{"compound": "bilayer van der Waals heterostructure of PtSe2 on SnS2 with parallel AbC BcA stacking", "system": "sites labeled bottom to top, uppercase for anions and lowercase for cations, strained to the same lattice parameter", "method": "optB86b-vdW", "remark": "not checked against measurements", "electrostatic potential jump from the vacuum below to the vacuum above [mV]": 80.0, "interlayer C-mode frequency (rigid-layer approximation) [cm-1]": 18.4, "rigid-layer breathing mode frequency [cm-1]": 31.1}